Q: What does r²SCAN+rVV10 give for a neutral vacant nitrogen site in w-InN (36-atom simulation cell, In-rich chemical potentials) (remark: doubtful: it includes the strain energy of another functional's geometry)?
A: The formation energy E_f is 1.6 eV.